Calculations on interstitial O atom in the vicinity of the a-HfO₂/a-In₃GaZn₂O₈ interface (defect bonded to 2 In and 2 Zn at q = +2 and to 3 In and 1 Zn at q = -2, located in amorphous In₃GaZn₂O₈ 4.3 Å from interface 2) with TASK (remark: one site in one model; shallow levels aren't counted; includes a wider rearrangement of the stack; the defect moves or rebonds away from this site; its depth differs with its charge) yield a stable charge state q at EF = EV (amorphous In₃GaZn₂O₈) of 2 e and a stable charge q with the Fermi energy at the amorphous In₃GaZn₂O₈ conduction-band edge of -2 e.
With rev-vdW-DF2, we obtain for the cyclo[C(CHCH₃)CHCHCHCH] surface species on rhodium (100) (remark: this method missed its lab check) an adsorption energy, with more negative values meaning stronger binding of -4.02 eV and a ΔEf [CH₄(g)/H₂(g) reference] of 4.25 eV.
With HSE06 on r2SCAN geometries, we obtain for an O atom (bonded to 2 Ga and 1 Zn at 1.86 to 1.90 Å) in amorphous In-Ga-Zn oxide (In:Ga:Zn = 3:2:1) (defect-free, quenched sample 8) (remark: such values missed their lab check; a learned potential made the glass) a ¹⁷O QCC (C_Q) of 6.54 MHz.
With HSE06 on r2SCAN geometries, we obtain for an O atom (bonded to 4 Zn; 3.80 Å from the defect) at interstitial H (charge -1; as a hydroxyl; nearest metals Zn at 2.4 Å, Zn at 2.5 Å, Zn at 2.6 Å, Zn at 2.6 Å and Ga at 3.2 Å) in amorphous ternary oxide containing gallium and zinc in a mole ratio of 1 to 2 (remark: such values missed their lab check; a learned potential made the glass; metals trap two of the electrons, and in HSE06 such forms are almost never as stable as charge +1; includes a lasting rearrangement of the glass) a ¹⁷O QCC (C_Q) of 4.34 MHz.